r²SCAN run on low-density amorphous InGaZnO4 (5.24 g/cm³), O atom (bonded to 3 In and 1 Zn; 3.27 Å from the defect) at an O vacancy holding two H (charge 0; as two H on metals; the missing O was bonded to 2 In and 1 Ga; nearest metals Ga at 1.8 Å, In at 2.3 Å, In at 2.4 Å, Ga at 3.2 Å and Ga at 3.4 Å) (remark: such values missed their lab check; a learned potential made the glass; the sign means little, as η is near 1) finished: quadrupole coupling C_Q of ¹⁷O = -2.36 MHz, field-gradient asymmetry η = 0.93